First-principles data

Formula  Method  Remark  Result
amorphous Co54B26Fe20  r2SCAN meta-GGA  a learned potential made the glass  density 7.933 g/cm³; mean coordination 12.1; mean bond length 2.390 Å; formation energy -0.0174 eV/atom
amorphous As47Te53  r²SCAN+D3  a learned potential made the glass  formation energy 0.117 eV/atom